DFT results

1. single layer of Ga2Te3 adopting an α-In2Se3-type lattice, P1 structure, lowest found in a 2×2 supercell, polar-phase lattice parameters: r2SCAN+rVV10 (remark: not checked against measurements; the gap closes away from the polar form, so it's sensitive to the k-mesh; the polar form is unstable; only roughly relaxed, and may have returned to the polar or another known form) energy difference ΔE with respect to the polar phase -184.00 meV per 5-atom cell
2. an α-In2Se3-type monolayer of Ga2SeTe2 (Se-Ga-Te-Ga-Te from the bottom), the polar form is the one with its fourfold metal below, in a form with the polarity reversed, on its own relaxed lattice: DFT-r2SCAN (remark: not checked against measurements; rough, as the gap is nearly or fully closed; the gap closes away from the polar form, so it's sensitive to the k-mesh; the polar form is unstable) energy difference ΔE with respect to the polar phase 25.18 meV per 5-atom cell
3. α-In2Se3-type monolayer of AlGaSe3 (Se-Al-Se-Ga-Se from the bottom), the polar form is the one with its fourfold metal below, in a form with sixfold metals and the middle anion off-centre, on the polar form's lattice: DFT (LDA) (remark: not checked against measurements) energy difference ΔE with respect to the polar phase -98.57 meV per 5-atom cell
4. α-In2Se3-type monolayer of GaInSe3 (Se-Ga-Se-In-Se from the bottom), polarization-flipped form, relaxed in-plane lattice, relative to polar (tetrahedral site at bottom): r2SCAN+rVV10 (remark: not checked against measurements) energy difference ΔE with respect to the polar phase 451.68 meV per 5-atom cell
5. 1L In2S2Se (α-In2Se3 prototype, bottom→top S-In-Se-In-S), octahedrally coordinated cations with a centred middle anion (AbCaB), lattice of the polar phase: HSE06 on r2SCAN+rVV10 geometries (remark: not checked against measurements) energy difference ΔE with respect to the polar phase 60.21 meV per 5-atom cell
6. single layer of Al2O3 adopting an α-In2Se3-type lattice, octahedrally coordinated cations with a centred middle anion (AbCaB), lattice of the polar phase: r2SCAN+rVV10 (remark: not checked against measurements) energy difference ΔE with respect to the polar phase 22.94 meV per 5-atom cell
7. an α-In2Se3-type monolayer of GaInTe3 (Te-Ga-Te-In-Te from the bottom), the polar form is the one with its fourfold metal below, in a form with sixfold metals and the middle anion centred (AbCaB), on the polar form's lattice: DFT (LDA) (remark: not checked against measurements; the gap closes away from the polar form, so it's sensitive to the k-mesh) energy difference ΔE with respect to the polar phase 325.17 meV per 5-atom cell
8. α-In2Se3-prototype monolayer AlInSe2Te (top to bottom Se-In-Te-Al-Se), the polar form is the one with its fourfold metal below, in a form with sixfold metals and the middle anion off-centre, on the polar form's lattice: r2SCAN+rVV10 (remark: not checked against measurements) energy difference ΔE with respect to the polar phase -0.87 meV per 5-atom cell
9. an α-In2Se3-type monolayer of Ga2Se2Te (Se-Ga-Te-Ga-Se from the bottom), in a form with one fourfold metal, as in the polar form, but sheared, on its own relaxed lattice: DFT-r2SCAN (remark: not checked against measurements; rough, as the gap is nearly or fully closed; the gap closes away from the polar form, so it's sensitive to the k-mesh; the polar form is unstable) energy difference ΔE with respect to the polar phase -10.09 meV per 5-atom cell
10. α-In2Se3-prototype monolayer AlGaSSe2 (top to bottom Se-Ga-S-Al-Se), polar form = fourfold metal below, reversed form = fourfold metal above, evaluated at the polar form's lattice: r2SCAN+rVV10 (remark: not checked against measurements; the polar form has no barrier to reversal) energy difference ΔE with respect to the polar phase -304.30 meV per 5-atom cell, electrostatic potential difference (top vacuum minus bottom vacuum) 1.962 V
11. α-In2Se3-prototype monolayer AlGaS2Se (top to bottom S-Ga-Se-Al-S), polarization-flipped form, relaxed in-plane lattice, relative to polar (tetrahedral site at bottom): r2SCAN+rVV10 (remark: not checked against measurements) energy difference ΔE with respect to the polar phase -346.59 meV per 5-atom cell
12. an α-In2Se3-type monolayer of Ga2SSe2 (S-Ga-Se-Ga-Se from the bottom), the polar form is the one with its fourfold metal below, in the reversed form with its fourfold metal above, on the polar form's lattice: DFT-r2SCAN (remark: not checked against measurements) energy difference ΔE with respect to the polar phase 30.20 meV per 5-atom cell, electrostatic potential difference (top vacuum minus bottom vacuum) 1.574 V
13. single layer of In2Te3 adopting an α-In2Se3-type lattice, in a form with sixfold metals and the middle anion off-centre, on its own relaxed lattice: DFT (LDA) (remark: not checked against measurements; the gap closes away from the polar form, so it's sensitive to the k-mesh) energy difference ΔE with respect to the polar phase -14.13 meV per 5-atom cell